{"compound": "GeS2 in the amorphous state", "system": "one HCl molecule, at one cell's bottleneck, centred 2.37 Å from the nearest atom of the undisturbed glass, closest contact H to S 2.01 Å", "method": "transition-state theory on r²SCAN+rVV10", "remark": "not checked against measurements; a learned potential made the glass; may hold only below about 10^4 Pa; for the intact gas, which may also react with the glass; uncertain by an order of magnitude or more; a real film may be far more permeable", "decimal logarithm of the permeability P (mol m⁻¹ s⁻¹ Pa⁻¹) of that simulation cell in the dilute-gas limit at 25 °C": -21.5}
{"compound": "Sc2O3 in the amorphous state", "system": "one Ar atom, at one cell's bottleneck, centred 1.19 Å from the nearest atom of the undisturbed glass, closest contact Ar to Sc 2.52 Å", "method": "transition-state theory on r²SCAN+rVV10", "remark": "not checked against measurements; a learned potential made the glass; bonds of the glass change; what the saddle joins is unconfirmed; a lower path may be missing; the top is approximate, as no saddle converged; uncertain by an order of magnitude or more; a real film may be far more permeable", "decimal logarithm of the permeability P (mol m⁻¹ s⁻¹ Pa⁻¹) of that simulation cell in the dilute-gas limit at 25 °C": -100.2, "decimal logarithm of the permeability P (mol m⁻¹ s⁻¹ Pa⁻¹) of that simulation cell in the dilute-gas limit at 200 °C": -68.4, "decimal logarithm of the permeability P (mol m⁻¹ s⁻¹ Pa⁻¹) of that simulation cell in the dilute-gas limit at 400 °C": -52.4}